[HSE06 on r2SCAN geometries] amorphous InGaZnO4 (cooled at 270 K/ps), O atom (bonded to 4 In; to 3 In without the defect; 3.35 Å from the defect) at an O vacancy (charge 0; the missing O was bonded to 1 In, 1 Ga and 2 Zn; nearest metals Ga at 1.5 Å, In at 1.9 Å, Zn at 2.2 Å, Zn at 2.5 Å and In at 3.5 Å) (remark: such values missed their lab check; a learned potential made the glass): ¹⁷O QCC (C_Q) = 3.24 MHz